Calculated properties

zinc-blende GaP, tin atom occupying a phosphorus lattice site, charge 0, spin 1/2, about C1 symmetry, nucleus: P with 4 Ga at 2.36 to 2.38 Å, 3.82 Å from the atom with the most spin / hybrid DFT (HSE06) / Voronoi spin population of the atom 0.052 electrons / s-projected spin magnetization within the atom's PAW sphere 0.003 electrons / l = 1 component of the spin population in the atom's PAW sphere 0.030 electrons / d-projected spin magnetization within the atom's PAW sphere 0.001 electrons
non-crystalline In–Ga–Zn oxide with [In]:[Ga]:[Zn] = 2:3:1, Ga atom (with a share of the trapped electrons; neighbours O at 1.90, 1.96 and 2.01 Å; nearest metal Ga at 2.62 Å; 1.43 Å from the defect) at an O vacancy with one H 2.9 Å away (charge -1; as H on metal; the missing O was bonded to 1 In and 2 Ga; the metals nearest to the vacant site are Ga at 1.4 Å, Ga at 1.6 Å, In at 2.2 Å, Ga at 2.8 Å and Ga at 3.5 Å) / HSE06 on r2SCAN geometries (remark: such values missed their lab check; a learned potential made the glass; metals trap two of the electrons, and in HSE06 such forms are almost never as stable as charge +1) / ⁷¹Ga quadrupolar coupling constant C_Q -23.5 MHz / EFG asymmetry parameter η 0.22
bare Al(111) surface, Mo atom (in C6MoO5; bonded to 6 C) of reacted Mo(CO)6 (split into C6MoO5 (on Al) and O (on Al)), at a coverage of 0.91/nm² / r2SCAN+rVV10 (remark: other products may be lower) / distance from Mo to its nearest bonded C neighbour 2.00 Å / longest Mo–C bond length 2.34 Å / z − z(top heavy atom of the adsorbate-free surface) 3.2 Å
a-Ta2O5 functionalized with OH at 4.7 groups/nm², N atom (in C4H13N2OTi; bonded to 2 C and Ti) of the adsorbed product of the step O-Ti(NMe2)3* + H2O → O-Ti(NMe2)2(OH)* + HNMe2 (earlier: Ti(NMe2)4 binds at O-H and loses NMe2 as HNMe2), at a coverage of 0.79/nm² / HSE06 ΔSCF on r2SCAN+rVV10 geometries (remark: not checked against measurements; one small patch, and a learned potential made the glass; the surface is metastable, as it has a lower form; the product may have lower forms) / N 1s binding energy shift relative to N bonded to 2 C and Ti in gas-phase TDMAT 0.02 eV